{"compound": "CsNaMg₂As₂", "space_group": "#99", "method": "r²SCAN", "min. optical phonon freq. at Γ (imag. as negative) [cm^-1]": 58.44}
{"compound": "TiVSi", "space_group": "#129", "system": "+1% uniaxial strain along [100]", "method": "r²SCAN", "min. optical phonon freq. at Γ (imag. as negative) [cm^-1]": 167.8}
{"compound": "Ta₆CN₂", "space_group": "#149", "method": "PET-OMAD-S (machine-learned potential)", "min. optical phonon freq. at Γ (imag. as negative) [cm^-1]": 104.5}
{"compound": "La2PdCu", "space_group": "Fm-3m", "method": "MACE-MPA-0 (machine-learned potential)", "min. optical phonon freq. at Γ (imag. as negative) [cm^-1]": 31.13}
{"compound": "NbRuAs", "space_group": "#216", "system": "on the lattice of NbRuSb", "method": "GGA-PBEsol", "min. optical phonon freq. at Γ (imag. as negative) [cm^-1]": 156.7, "one-third of the trace of the high-frequency dielectric tensor": 23.88, "directionally averaged long-wavelength refractive index": 4.886, "extraordinary minus ordinary refractive index": 0.000}
{"compound": "Mg2C3", "space_group": "C2/m", "method": "PET-MAD-S 1.6 (machine-learned potential)", "min. optical phonon freq. at Γ (imag. as negative) [cm^-1]": 220.2}
{"compound": "TiNbPtAl₅", "space_group": "#25", "method": "PET-OMat-S (machine-learned potential)", "min. optical phonon freq. at Γ (imag. as negative) [cm^-1]": 93.05}
{"compound": "BaSr₂Cd", "space_group": "#139", "system": "on the lattice of BaSr2Zn", "method": "GGA-PBEsol", "min. optical phonon freq. at Γ (imag. as negative) [cm^-1]": 43.44}
{"compound": "Na₂CaCl₄", "space_group": "#65", "method": "DFT-LDA", "min. optical phonon freq. at Γ (imag. as negative) [cm^-1]": 56.33}
{"compound": "Ru₂NiAl₃", "space_group": "#164", "system": "at 7.5 GPa", "method": "GGA-PBEsol", "min. optical phonon freq. at Γ (imag. as negative) [cm^-1]": 196.5}
{"compound": "Ru₂CuNi", "space_group": "#25", "method": "MACE-MPA-0 (machine-learned potential)", "min. optical phonon freq. at Γ (imag. as negative) [cm^-1]": 122.2}
{"compound": "SrO₃", "space_group": "#41", "system": "+3% shear strain between [100] and [010]", "method": "r²SCAN+D4", "min. optical phonon freq. at Γ (imag. as negative) [cm^-1]": 63.29, "one-third of the trace of the high-frequency dielectric tensor": 2.870, "directionally averaged long-wavelength refractive index": 1.694}
{"compound": "Mg₄Cd₂TeSe₅", "space_group": "#1", "method": "r²SCAN", "min. optical phonon freq. at Γ (imag. as negative) [cm^-1]": 42.45, "one-third of the trace of the high-frequency dielectric tensor": 4.997, "directionally averaged long-wavelength refractive index": 2.235}
{"compound": "beta-PtO₂", "space_group": "#58", "system": "-4.5% uniaxial strain along [001]", "method": "GGA-PBEsol", "min. optical phonon freq. at Γ (imag. as negative) [cm^-1]": 178.2}
{"compound": "Nb2Pd", "space_group": "Fmmm", "system": "-0.5% biaxial strain in the (100) plane", "method": "HSE", "min. optical phonon freq. at Γ (imag. as negative) [cm^-1]": 87.17}
{"compound": "Cu₂TeF₆", "space_group": "#148", "method": "rVV10", "min. optical phonon freq. at Γ (imag. as negative) [cm^-1]": -51.50}
{"compound": "MgMo2S4", "space_group": "Fd-3m", "method": "HSE", "min. optical phonon freq. at Γ (imag. as negative) [cm^-1]": -525.2}
{"compound": "Bi3SbS4Br4", "space_group": "P1", "method": "HSE06+D3(BJ)", "min. optical phonon freq. at Γ (imag. as negative) [cm^-1]": 35.51}
{"compound": "NO2", "space_group": "P-1", "method": "optPBE-vdW", "min. optical phonon freq. at Γ (imag. as negative) [cm^-1]": 67.02}
{"compound": "Ti₂Pt₂Ni₂InAl", "space_group": "#115", "method": "r²SCAN", "min. optical phonon freq. at Γ (imag. as negative) [cm^-1]": 63.64}
{"compound": "Ge₂N₂O", "space_group": "#36", "system": "+3% uniaxial strain along [010]", "observed": "Ge2N2O (phase not stated): refractive index = 1.8 (film, GeO2 layer nitrided by long ammonia anneal)", "method": "r²SCAN", "min. optical phonon freq. at Γ (imag. as negative) [cm^-1]": 143.5, "one-third of the trace of the high-frequency dielectric tensor": 3.832, "directionally averaged long-wavelength refractive index": 1.957}
{"compound": "VPtGa", "space_group": "F-43m", "method": "r²SCAN", "min. optical phonon freq. at Γ (imag. as negative) [cm^-1]": 204.8, "directionally averaged lattice thermal conductivity κ_L at room temperature [W/mK]": 25.54, "Tr(κ_L)/3 at room temperature with zero isotopic mass variance [W/mK]": 25.88}
{"compound": "InAl₃AsSb₃", "space_group": "#160", "system": "on the lattice of InAl3PSb3", "method": "PET-OMat-S (machine-learned potential)", "min. optical phonon freq. at Γ (imag. as negative) [cm^-1]": 44.86}
{"compound": "LaY2In", "space_group": "P4/mmm", "method": "MACE-MPA-0 (machine-learned potential)", "min. optical phonon freq. at Γ (imag. as negative) [cm^-1]": 67.23}
{"compound": "Sr₂OTe", "space_group": "#129", "method": "MACE-MPA-0 (machine-learned potential)", "min. optical phonon freq. at Γ (imag. as negative) [cm^-1]": 47.75}
{"compound": "VHfTaC₃", "space_group": "#44", "method": "PET-OMAD-S (machine-learned potential)", "min. optical phonon freq. at Γ (imag. as negative) [cm^-1]": 138.6}
{"compound": "Al5PAsSb3", "space_group": "R3m", "method": "GGA-PBEsol", "min. optical phonon freq. at Γ (imag. as negative) [cm^-1]": 39.27}
{"compound": "Pb₂SeTe", "space_group": "#129", "system": "+0.8% biaxial strain in the (001) plane", "method": "GGA-PBEsol", "min. optical phonon freq. at Γ (imag. as negative) [cm^-1]": -33.55}
{"compound": "Pt6SnPb5", "space_group": "R32", "system": "-1.5% biaxial strain in the (0001) plane", "method": "r²SCAN", "min. optical phonon freq. at Γ (imag. as negative) [cm^-1]": 54.33}
{"compound": "ScPd₅P", "space_group": "#123", "method": "GGA-PBEsol", "min. optical phonon freq. at Γ (imag. as negative) [cm^-1]": 96.06, "ρ_ab (phonon-limited, 300 K) [μΩ-cm]": 23.98, "c-axis electron-phonon resistivity at room temperature [μΩ-cm]": 14.21, "electron-phonon coupling strength λ": 0.218, "mean free path of electrons at room temperature [nm]": 19.54}
{"compound": "high-pressure clinoenstatite (MgSiO₃)", "space_group": "#15", "system": "at 8 GPa", "method": "r²SCAN", "min. optical phonon freq. at Γ (imag. as negative) [cm^-1]": 173.2}
{"compound": "FeB₂", "space_group": "#194", "method": "GGA-PBEsol", "min. optical phonon freq. at Γ (imag. as negative) [cm^-1]": 272.6}